When an atomically thin sheet of MnC2O6 (space group R-3, #148) (2 layers) is calculated with LDA, the ionization energy is 8.06 eV.
We ran r²SCAN on the (001) surface of tolovkite (IrSbS) (space group P213) (9.0 Å film) and found that its ionization energy is 5.05 eV.
We ran HISS on an atomically thin sheet of BSe (space group Fmm2, #42) (4 layers) and found that its ionization energy is 6.15 eV.
We ran HSE06@PBE on an atomically thin sheet of Janus SnSSe (2 layers) (remark: doubtful) and found that its ionization energy is 6.86 eV.